{"compound": "Sr2HfTiO6", "space_group": "Amm2, orthorhombic", "method": "DFT-r2SCAN", "remark": "doubtful", "directional harmonic mean hole mass ⟨1/m_h*⟩⁻¹ [m0]": 1.357}
{"compound": "Mg3Zn2Se5", "space_group": "Immm", "method": "rSCAN", "remark": "doubtful", "directional harmonic mean hole mass ⟨1/m_h*⟩⁻¹ [m0]": 0.457}
{"compound": "TiSiC2", "space_group": "R3m, rhombohedral", "system": "+1.6% uniaxial strain along [0001]", "method": "DFT-PBEsol", "directional harmonic mean hole mass ⟨1/m_h*⟩⁻¹ [m0]": 1.395, "ΔE vs. the undeformed cell [meV per atom]": 2.992, "uniaxial stress σ (positive in tension) [GPa]": 5.197}
{"compound": "Sn3Si5", "space_group": "Pm, monoclinic", "method": "DFT-r2SCAN", "directional harmonic mean hole mass ⟨1/m_h*⟩⁻¹ [m0]": 0.145}
{"compound": "Sn2WSiO8", "space_group": "R3m, rhombohedral", "system": "at 2 GPa", "method": "WC", "directional harmonic mean hole mass ⟨1/m_h*⟩⁻¹ [m0]": 2.933}
{"compound": "thortveitite-type Ca2As2O7", "method": "DFT-PBEsol", "remark": "doubtful", "directional harmonic mean hole mass ⟨1/m_h*⟩⁻¹ [m0]": 1.970}
{"compound": "zinc-blende BeS", "space_group": "F-43m", "method": "DFT (LDA)", "directional harmonic mean hole mass ⟨1/m_h*⟩⁻¹ [m0]": 0.452}
{"compound": "AlB3N4", "space_group": "Imm2, orthorhombic", "method": "PBE+D4", "remark": "doubtful", "directional harmonic mean hole mass ⟨1/m_h*⟩⁻¹ [m0]": 1.125}
{"compound": "Cd2GeSiO6", "space_group": "R3, rhombohedral", "method": "DFT-PBEsol", "remark": "doubtful", "directional harmonic mean hole mass ⟨1/m_h*⟩⁻¹ [m0]": 2.148}
{"compound": "W2Mo2S7Se", "space_group": "Pm, monoclinic", "system": "-1% biaxial strain in the (001) plane", "method": "DFT (LDA)", "directional harmonic mean hole mass ⟨1/m_h*⟩⁻¹ [m0]": 0.769}
{"compound": "fluorite CaF2", "system": "+2.25% shear strain between [001] and [110]", "method": "revPBE", "remark": "doubtful", "directional harmonic mean hole mass ⟨1/m_h*⟩⁻¹ [m0]": 2.142}
{"compound": "GeSi2O6", "space_group": "C2, monoclinic", "system": "-1.6% uniaxial strain along [001]", "method": "DFT-PBE", "remark": "doubtful", "directional harmonic mean hole mass ⟨1/m_h*⟩⁻¹ [m0]": 3.382}
{"compound": "chalcostibite CuSbS2", "space_group": "Pnma, orthorhombic", "system": "+1.6% biaxial strain in the (001) plane, other dimensions held", "method": "DFT-PBE", "directional harmonic mean hole mass ⟨1/m_h*⟩⁻¹ [m0]": 2.768, "ΔE vs. the undeformed cell [meV per atom]": 3.418, "mean biaxial stress (tension positive) [GPa]": 1.687}
{"compound": "Ga2TeSe", "space_group": "P63mc", "method": "r2SCAN+D3(BJ)", "directional harmonic mean hole mass ⟨1/m_h*⟩⁻¹ [m0]": 0.278, "modulus of rigidity (Hill average) [GPa]": 19.27, "modulus of elasticity (Hill average) [GPa]": 47.42, "C11 [GPa]": 91.02, "C12 [GPa]": 22.38}
{"compound": "W4S3Se5", "space_group": "P3m1, trigonal", "system": "+1.5% uniaxial strain along [0001]", "method": "rev-vdW-DF2", "directional harmonic mean hole mass ⟨1/m_h*⟩⁻¹ [m0]": 0.946, "ΔE vs. the undeformed cell [meV per atom]": 0.498, "uniaxial stress σ (positive in tension) [GPa]": 0.654}
{"compound": "AuBiCl4", "space_group": "Cmmm, orthorhombic", "method": "DFT (LDA)", "remark": "doubtful", "directional harmonic mean hole mass ⟨1/m_h*⟩⁻¹ [m0]": 1.316}